Formula	Space group	Functional	Result
SrNi4Sn6	I-42m	r2SCAN	field gradient Vzz (Sr) 5.40 ×10²¹ V/m²; field gradient's asymmetry (Sr) 0.00; quadrupole coupling size (Sr) 39.8 MHz; highest NQR line (Sr) 6.63 MHz; field gradient Vzz (Ni) -1.77 ×10²¹ V/m²; field gradient's asymmetry (Ni) 0.36
Mn2Co2NiRhAl2	P-4m2	r2SCAN	absorption of a small sphere in water (400 to 700 nm) 12 μm²/μm³; absorption of a small sphere in water (700 to 1350 nm) 5.8 μm²/μm³
LaPdSn3	Pmn21	r2SCAN	volume 25.9 Å³/atom
Ba3CaSb2O9	C2/c	HSE06	calculated band gap 5.25 eV
SrZnP14	Pnma	r2SCAN	electron effective mass 0.83 m_e
C2H2AgClN2S2	P212121	HSE06	calculated band gap 3.51 eV
ScZr2Ru3	P-3m1	r2SCAN	unscreened plasma energy of free electrons 5.19 eV; least unscreened plasma energy over polarisations 5.12 eV; lowest plasmon 11.61 eV; sunlight absorbed by an opaque piece 46 %; daylight through a 10 nm film 24 %; width of hyperbolic range 0.00 eV
SrZn2O3	Immm	HSE06	calculated band gap 2.99 eV